| compound | symmetry | system | theory | isotropic ¹³C hyperfine coupling constant [MHz] | anisotropic ¹³C HFC A_aniso (A∥ = A_iso + 2A_aniso) [MHz] | Voronoi spin population of the atom [electrons] |
|---|---|---|---|---|---|---|
| carbon | Fd-3m | Ag substitutional (Ag(C)), charge +1, spin 1, about C3v symmetry, nucleus: C with 4 C at 1.53 to 1.55 Å, 2.29 Å from the atom with the most spin, mean of 3 alike | PBEsol on HSE06 geometries | 10.3 | 1.65 | 0.025 |